Au4Ga3Sn3 [P3m1], neutral Au vacancy (site 1 of 4), 40-atom cell, from the pure elements | MACE-MPA-0 (machine-learned potential) | formation energy 0.6 eV
Pt9ZnIn2 [P4/mmm], Co substituting for Pt (site 1 of 4), 1 in 18 | DFT (PBEsol) | density of states within about 0.4 eV of the Fermi level 0.776 states/eV per atom | spin polarisation near the Fermi level -12.02 % | net spin moment of the cell 2.498 μB | largest spin moment on one atom 1.847 μB
Fe₈Pt [I4/mmm], (100) slab, thickness t = 12.8 Å | HISS | work function 3.8 eV
Al₂O₃ [P2₁/c], (001) slab, thickness t = 7.5 Å | HSE12s | ionization energy 8.1 eV
CaMn₄Al₈ [I4/mmm] | DFT (PBEsol) (remark: not the ground state; doubtful) | density of states within about 0.4 eV of the Fermi level 0.747 states/eV per atom
NiSe₂ [I4₁/amd], (001) slab, thickness t = 9.7 Å | HISS (remark: doubtful: it includes the strain energy of another functional's geometry) | surface energy 0.4 J/m²
Au₂SnSb₂ [R-3m], (0001) slab, thickness t = 8.0 Å | HSE06 hybrid DFT (remark: doubtful: it includes the strain energy of another functional's geometry) | surface energy 0.7 J/m²
NbMnRuIr [F-43m], (110) slab, thickness t = 8.7 Å | DFT (PBEsol) | mean distance to the nearest neighbour 2.598 Å | distance between the film's outermost nuclei 6.870 Å | shortest distance between two atoms 2.532 Å